formula & symmetry & functional & total magnetic moment per atom [μB per atom] \\
\hline
Y$_{17}$Bi$_6$InO$_{36}$ & P1 & HSEsol & 0.0 \\
SrFeSbO$_5$ & Pbam & r2SCAN meta-GGA & 0.0 \\
Sr$_2$Pd$_2$Bi$_3$ & Cmcm & r2SCAN+rVV10 & 0.0 \\
SrPdF$_4$ & I4/mcm & HSE06 hybrid DFT & 0.0 \\
LiEu2Mg & P4/mmm & r2SCAN+rVV10 & 0.0 \\
PbBiNi$_2$O$_6$ & R3 & r2SCAN+U & 0.1 \\
BaCdGeTe4 & Ama2 & r2SCAN+rVV10 & 0.0 \\
NH4PbCl3 & Pnma & r2SCAN+rVV10 & 0.0 \\